{"formula": "zinc-blende GaP", "sg": "F-43m", "case": "interstitial Pd, in the lowest form on its migration path", "xc": "hybrid DFT (HSE06)", "remark": "not checked against measurements", "relaxation volume in charge state 0 [Å3]": 9.7}
{"formula": "4H-silicon carbide", "case": "aluminum–aluminum defect pair (AlSi–AlSi), ground-state structure at each charge state q", "xc": "hybrid DFT (HSE06)", "remark": "the spin is unsure; not checked against measurements", "relaxation volume in charge state 0 [Å3]": 7.2, "dE_f/dε for biaxial strain in the (001) plane, tension positive, q = 0 [meV/%]": -114, "lowest slope of formation energy vs. tensile strain among defect orientations, uniaxial stress along [100], charge 0 [meV/%]": -54, "rate of change of the formation energy with uniaxial-stress tensile strain along [100], q = 0, highest value over orientations [meV/%]": -28}